Simulation summary

In2Au5Pd (No. 55), neutral missing Au atom (site 2 of 3), supercell size: 32 atoms | HSE03 | D(E) averaged from about 0.4 eV below to about 0.4 eV above EF 0.298 states/eV per atom
Al2Mg5Ba (No. 71), Zn at the Al position, substituted fraction x = 1/16 | MS-PBEl | D(E) averaged from about 0.4 eV below to about 0.4 eV above EF 0.416 states/eV per atom